Computed values

DFT-PBE gives TiZrPbSrO$_6$ (F$\bar{4}$3m) (+2.4% (001) biaxial strain) a crystallographic density D$_x$ of 6.346 g/cm³, a mean nearest-neighbour distance of 2.176 Å, a shortest center-to-vertex distance in the Zr coordination polyhedron of 2.070 Å, a maximum first-shell bond length around zirconium of 2.133 Å and a strain perpendicular to the (001) plane of -1.430 %.
rSCAN predicts that VSi (Cmmm) has a N(E) within ~0.2 eV of E$_F$ of 0.664 states/eV per atom.